Calculated properties

According to r²SCAN on HSE06 geometries, Au on Si's site next to interstitial C in diamond cubic Si (Fd-3m) (charge 0, spin 3/2, about Cs symmetry, nucleus: Si with 4 Si at 2.32 to 2.36 Å, 3.31 Å from the atom with the most spin, mean of 2 alike) (remark: a state with opposed spins is lower; the ground state is unsure; the isotropic part lacks core polarization) has a ²⁹Si isotropic hyperfine coupling constant of -23.1 MHz and a ²⁹Si dipolar hyperfine coupling T (A∥ = a<sub>iso</sub> + 2T) of -2.03 MHz.
According to DD-PBE0 on HSE06 geometries, B on C's site next to interstitial H in 4H-SiC (P63mc) (4H polytype, charge -1, spin 1/2, on the quasi-cubic site of C, about Cs symmetry, nucleus: Si with 1 H at 1.70 Å, 3 C at 1.87 to 1.89 Å and 1 B at 1.99 Å, 1.7 Å from the atom with the most spin) (remark: this charge is never the stable one; rough, as it's sensitive to the k-mesh; the isotropic part lacks core polarization) has a ²⁹Si isotropic hyperfine coupling constant of -127 MHz and a ²⁹Si dipolar hyperfine coupling T (A∥ = a<sub>iso</sub> + 2T) of -3.56 MHz.
At the DD-PBE0 on HSE06 geometries level, a Pt-for-Si substitution in α-quartz O<sub>2</sub>Si (charge +1, spin 1/2, about C2 symmetry, nucleus: Si with 4 O at 1.59 to 1.68 Å, 3.13 Å from the atom with the most spin, mean of 2 alike) (remark: the ground state is unsure; the isotropic part lacks core polarization) shows a ²⁹Si isotropic hyperfine coupling constant of 2.46 MHz and a ²⁹Si dipolar hyperfine coupling T (A∥ = a<sub>iso</sub> + 2T) of -0.17 MHz.
According to DFT-HSE06, an Y-for-Si substitution in beta-N<sub>4</sub>Si<sub>3</sub> (charge -2, spin 1/2, about Cs symmetry, nucleus: Si with 4 N at 1.71 to 1.74 Å, 4.63 Å from the atom with the most spin) (remark: this charge is never the stable one; the isotropic part lacks core polarization) has a ²⁹Si isotropic hyperfine coupling constant of -98.9 MHz and a ²⁹Si dipolar hyperfine coupling T (A∥ = a<sub>iso</sub> + 2T) of -5.02 MHz.